With WC, we obtain for Sr3CaO4 in Pm-3m, no. 221 (remark: doubtful: it includes the strain energy of another functional's geometry) an energy relative to the composition-weighted average of SrO and CaO in their Fm-3m forms of 34.57 meV per atom.